Crystal	Symmetry	Case	Method	Average volume per atom [Å3/atom]
K$_6$AsBi	P$\bar{6}$m2	biaxial ε$_∥$ = +1%, (10$\bar{1}$0) plane	r²SCAN	41.8